DFT-r2SCAN gives Y2ScRu5B2 in P4/mbm, no. 127 a formation energy of -0.5 eV per atom.
r²SCAN+SOC predicts that VFeCoNi in Pmmm, no. 47 has a spin magnetisation of 0.48 T.
DFT-r2SCAN predicts that Mn4AlGeC2 in P-6m2, no. 187 has a mean Bader basin volume (Mn) of 10.2 Å³, a mean Bader basin volume (Al) of 13.6 Å³, a mean Bader basin volume (Ge) of 16.4 Å³ and a mean Bader basin volume (C) of 9.3 Å³.
r²SCAN+rVV10 gives C22H26Br2CuN2O4 in P-1, no. 2 an electrons per atom (filled shells, C 2p) of 2.8, a band centre from the valence band top (filled shells, C 2p) of -5.11 eV, an electrons per atom (filled shells, O 2p) of 4.6, a band centre from the valence band top (filled shells, O 2p) of -4.92 eV, an electrons per atom (filled shells, Br 4p) of 5.0 and a band centre from the valence band top (filled shells, Br 4p) of -3.08 eV.
DFT-r2SCAN predicts that ordered ScTe0.2Se0.8 in Immm, no. 71 has a states at Fermi level with spin-orbit coupling of 0.64 per eV per atom.
DFT-r2SCAN gives Ni2RuGa3 in P4/mmm, no. 123 a volume of 13 Å³ per atom.
DFT-r2SCAN gives La3TaN4 in Pmn21 an electrons per atom (filled shells, N 2p) of 4.0 and a band centre from the Fermi level (filled shells, N 2p) of -4.04 eV.
DFT-r2SCAN predicts that LaRuRh2B in P4/mmm, no. 123 has a states at the Fermi level per eV per atom of its element (La 5d) of 0.14, a states at the Fermi level per eV per atom of its element (La 4f) of 0.017, a states at the Fermi level per eV per atom of its element (Ru 4d) of 1.11, a states at the Fermi level per eV per atom of its element (Rh 4d) of 0.94 and a states at the Fermi level per eV per atom of its element (B 2p) of 0.065.
DFT-r2SCAN gives NbV6Mo2 in C2/m, no. 12 an elastic constant (C11) of 276 GPa, an elastic constant (C12) of 126 GPa, an elastic constant (C13) of 159 GPa, an elastic constant (C22) of 307 GPa, an elastic constant (C23) of 136 GPa and an elastic constant (C33) of 297 GPa.
DFT-r2SCAN gives Ca4Cu3Zn2P5 in P63/mmc a gap slope with pressure of -2.7 meV/GPa, a calculated gap slope with log volume of 0.21 eV, a calculated least direct gap slope with log volume of -0.98 eV and a hydrostatic bulk modulus of 76.4 GPa.
DFT-r2SCAN predicts that CuAu-type CuInS2 has a mean Bader charge (Cu) of 0.53 e, a mean Bader charge (In) of 1.31 e and a mean Bader charge (S) of -0.92 e.
DFT-r2SCAN gives Ce6Ru2Hg in C2/m, no. 12 an electrons per atom (filled shells, Ce 5d) of 2.5, a band centre from the Fermi level (filled shells, Ce 5d) of -1.75 eV, an electrons per atom (filled shells, Ce 4f) of 1.1, a band centre from the Fermi level (filled shells, Ce 4f) of -0.72 eV, an electrons per atom (filled shells, Ru 4d) of 7.1 and a band centre from the Fermi level (filled shells, Ru 4d) of -2.68 eV.